First-principles data

Crystal  Symmetry  System  Method  Result
W5GeSi9  Fmm2  -0.8% axial strain in the [010] direction  DFT (PBE)  energy relative to the unstrained cell 1.277 meV/atom; uniaxial stress, positive in tension -3.616 GPa
GdPt2AgZn2  Imm2  -1.2% (001) biaxial strain  PET-OMat-S (machine-learned potential)  energy relative to the unstrained cell 2.722 meV/atom; mean in-plane stress, positive in tension -2.131 GPa
CaMg2Bi2  P-3m1  -1.5% uniaxial strain along [0001]  PET-MAD-S 1.6 (machine-learned potential)  energy relative to the unstrained cell 1.132 meV/atom; uniaxial stress, positive in tension -0.803 GPa
Ba2BiTaO6  R-3  +1% (0001) biaxial strain  DFT (PBEsol)  energy relative to the unstrained cell 2.361 meV/atom; mean in-plane stress, positive in tension 2.396 GPa